Computed values

At the BEEF-vdW (Quantum ESPRESSO, layers: 4) level, O2 interacting with the -2%-strained Rh(111) slab carrying 1/2 ML of chemisorbed oxygen shows an O2 dissociation energy barrier ΔE‡ of 0.59 eV, an O2 dissociative chemisorption energy of -0.83 eV and a work function Φ before O2 reaches the surface of 6.59 eV.
At the BEEF-vdW (Quantum ESPRESSO, free layers: 2, k points: 12, layers: 4) level, O2 on Al(111) with 3/8 ML of preadsorbed O next to the pair shows an O2 dissociation energy barrier ΔE‡ of 0.00 eV, an O2 dissociative chemisorption energy of -9.78 eV and a work function Φ before O2 reaches the surface of 4.26 eV.
According to r²SCAN (VASP, free layers: 2, k points: 12, layers: 4), O2 on Pt(111) at +4% strain, with oxygen at 3/4 ML has an O2 dissociation energy barrier ΔE‡ of 1.5 eV, an O2 dissociative chemisorption energy of 0.28 eV and a work function Φ before O2 reaches the surface of 6.41 eV.
At the the mean of r²SCAN and BEEF-vdW level, O2 on a Pt(111)-supported Rh monolayer precovered with 3/4 ML of oxygen shows an O2 dissociation energy barrier ΔE‡ of 0.48 eV, an O2 dissociative chemisorption energy of -2.91 eV and a work function Φ before O2 reaches the surface of 6.63 eV.
At the the mean of r²SCAN and BEEF-vdW level, O2 on a monolayer of Pd on Pt(111), with oxygen at 3/8 ML, away from the pair shows an O2 dissociation energy barrier ΔE‡ of 0.53 eV, an O2 dissociative chemisorption energy of -0.48 eV and a work function Φ before O2 reaches the surface of 6.18 eV.
According to the mean of r²SCAN and BEEF-vdW, O2 on a monolayer of Ru on Pd(111), with oxygen at 1/2 ML has an O2 dissociation energy barrier ΔE‡ of 0.00 eV, an O2 dissociative chemisorption energy of -4.46 eV and a work function Φ before O2 reaches the surface of 5.98 eV.
At the HSE06 (our DFT code) level, O2 on Co(0001), with oxygen at 3/8 ML, away from the pair shows an O2 dissociation energy barrier ΔE‡ of 0.17 eV, an O2 dissociative chemisorption energy of -1.53 eV and a work function Φ before O2 reaches the surface of 6.25 eV.
At the r²SCAN (VASP, free layers: 2, k points: 12, layers: 4) level, O2 on bare (110)-oriented molybdenum shows an O2 dissociation energy barrier ΔE‡ of 0.00 eV, an O2 dissociative chemisorption energy of -8.46 eV and a work function Φ before O2 reaches the surface of 4.64 eV.